First-principles data

Crystal  Space group  Theory  Remark  Density of states within about 0.4 eV of the Fermi energy [states/eV per atom]
TaNbC₂  P3̄m1  TPSS  doubtful  0.392